Simulation summary

With DFT-PBEsol, we obtain for a B2NP(110) slab (Pmc2_1) (12.5 Å thin film) a surface energy σ of 0.59 J/m².